compound  symmetry  case  functional  remark  A_iso(⁶⁹Ga) [MHz]  Ga-69 dipolar hyperfine constant A_dip (A∥ = A_iso + 2A_dip) [MHz]
wurtzite GaN  P63mc  As on N's site next to B on Ga's site, charge +1, spin 1/2, about Cs symmetry, nucleus: Ga with 4 N at 1.93 to 2.01 Å, 4.77 Å from the atom with the most spin, mean of 2 alike  PBEsol on HSE06 geometries  the isotropic part lacks core polarization  21.6  6.97
beta-Ga2O3  C2/m  Sn on Ga's site next to interstitial O, charge 0, spin 1/2, on the Ga site with 6 O at a mean 2.00 Å, about C1 symmetry, nucleus: Ga with 5 O at 1.83 to 2.22 Å, 2.22 Å from the atom with the most spin  HSE06 hybrid DFT  this charge is never the stable one; the isotropic part lacks core polarization  -66.7  -1.68